Simulation summary

We ran PBEsol ΔSCF on r2SCAN+rVV10 geometries on a Ti atom (in F3Ti; bonded to 3 F, and to 2 O of the surface) of the adsorbed product of the step O-H* + TiF4 → O-TiF3* + HF on hydroxylated anatase TiO2(001), with 4.7 terminal OH per nm² (coverage 0.78 per nm²) (remark: its lab check passed, but had no case like this; the real surface's full reconstruction is left out; its calibration, in a metal, may not carry over; the product may have lower forms; less sure, as electrons probably drifted into a level that the hole pulls down; less sure for a transition metal in a compound) and found that its Ti 2p3/2 core-level binding energy (CLBE, from the surface's pre-adsorption vacuum level, aligned to one measured peak) is 463.67 eV.